First-principles data

ZrTa2 (Fd-3m, cubic), neutral zirconium-on-tantalum antisite, 24-atom cell | DFT (r2SCAN) | average displacement of first-nearest-neighbor atoms away from the defect site 0.077 angstrom | maximum displacement of a host atom from its unrelaxed position 0.094 angstrom
Zr3Ag (Pm-3n, cubic) | vdW-DF2 | density of states within about 0.4 eV of the Fermi energy 1.204 states/eV per atom
Hf6CoSe2 (P31m) | PBEsol+DMFT | max. long-lived d moment (PM state) 0.083 Bohr magnetons | largest instantaneous d-shell moment m_inst 1.442 Bohr magnetons
CaNi2In2 (C2/m, monoclinic), (0 1 0) face, 9.9 Å film | hybrid DFT (HSE06) (remark: doubtful: it includes the strain energy of another functional's geometry) | surface formation energy 1.01 J/m²
TaCu2Al (P4/mmm), (110) surface, 4.0 Å film | optB88-vdW | theoretical E_gap 0.00 eV
Ti2TaMo2 (R-3m, rhombohedral), (0001) face, 4.6 Å film | LDA (VWN) | theoretical E_gap 0.00 eV
BaRuZnP (P4/nmm, tetragonal), (1 0 0) face, 5.9 Å film | hybrid DFT (HSE06) (remark: doubtful: it includes the strain energy of another functional's geometry) | surface formation energy 0.97 J/m²
Cs4OBr2 (I4/mmm) | MACE-MPA-0 (machine-learned potential) | average volume per atom 43.9 Å³ per atom
MgTiAuAg (F-43m, cubic), nickel at the silver position, 1 in 8 | HSE12 | density of states within about 0.4 eV of the Fermi energy 0.446 states/eV per atom
CoAuCu4Sn6 (C2/m, monoclinic), (1 0 0) face, 6.2 Å film | HSE12 (remark: doubtful: it includes the strain energy of another functional's geometry) | surface formation energy 0.97 J/m²
CuInHf2O6 (R3) | r²SCAN+D3(BJ) | unit-cell parameter a 5.410 angstrom | lattice parameter c 14.61 angstrom
MnCu2Ga (Fm-3m) | DFT-PBEsol | net magnetization 0.87 Bohr magnetons per atom
KLi2LuSb2 (P-3m1, trigonal) | hybrid DFT (HSE06) | theoretical E_gap 1.18 eV
La6BiSb3Te2 (P-1), neutral Te vacancy, 36-atom cell, from the pure elements | PET-OMAD-S (machine-learned potential) | formation energy E_f 3.04 eV
Cu2C3S3 (P-1, triclinic), ruthenium at the copper position (site 2 of 3), 12.5% Ru | OFR2 | density of states within about 0.4 eV of the Fermi energy 0.310 states/eV per atom
V2Sn2SSe7 (Cm, monoclinic), phosphorus at the selenium position (site 5 of 7), 7.14% P | rVV10 | density of states within about 0.4 eV of the Fermi energy 0.475 states/eV per atom | spin polarization near E_F 13.79 % | total magnetic moment per cell 0.942 Bohr magnetons | highest spin magnetic moment among all atomic sites 0.724 Bohr magnetons
YCoSn (Pnma) | MACE-MPA-0 (machine-learned potential) | average volume per atom 20.4 Å³ per atom
LaAu3In4 (P4/mmm, tetragonal) | DFT-PBEsol | density of states within about 0.4 eV of the Fermi energy 0.428 states/eV per atom
Au2CuIn2Sn (P-4m2, tetragonal), lead at the indium position (4-fold site), 1 in 8 | DFT (r2SCAN) | unit-cell parameter a 4.546 angstrom | lattice parameter c 6.489 angstrom | average distance from the dopant site to its 4 nearest neighbors 2.809 angstrom | atomic volume change ΔΩ/Ω_0 1.448 %
Co2NiAgAl4 (C2/m, monoclinic), iridium at the cobalt position, 1 in 8 | MS1 (remark: doubtful: it includes the strain energy of another functional's geometry) | substitution energy E_sub -0.79 eV
B20 PtAl | HSE03 | density of states within about 0.4 eV of the Fermi energy 0.207 states/eV per atom
AuInSn (P42/mmc, tetragonal), germanium at the tin position, 25% Ge | optB88-vdW | density of states within about 0.4 eV of the Fermi energy 0.390 states/eV per atom
Sc6Ag5Bi (Immm, orthorhombic) | hybrid DFT (HSE06) | density of states within about 0.4 eV of the Fermi energy 0.577 states/eV per atom
Mg2Al2S2Se3, neutral aluminum-on-magnesium antisite in a sheet, 36-atom cell, from the pure elements | GAM (remark: doubtful: it includes the strain energy of another functional's geometry) | formation energy E_f 2.61 eV